formula	space group	functional	excess enthalpy over a mechanical mixture of C2 SnGe₂O₆ and C2 SnGe₂S₆ [meV/atom]
triclinic SnGe₂S₅O	P1	DFT-PBE	13.88